Calculated properties

hydroxylated monoclinic HfO2(001) surface (7.6 bridging OH/nm²), surface Hf atom (bonded to 6 O, and to Cl of the adsorbate; 1.1 Å below the adsorbate-free surface's top heavy atom) beside the adsorbed product of the step O-H* + TaCl5 → O-TaCl4* + HCl, θ = 0.95 nm⁻² by HSE06 ΔSCF on r2SCAN+rVV10 geometries (remark: its lab check passed, but had no case like this; its calibration, in a metal, may not carry over; the product may have lower forms; less sure for a transition metal in a compound) → hafnium 4f7/2 ionisation energy referred to the adsorbate-free surface's vacuum level after calibration against a single measured line 21.72 eV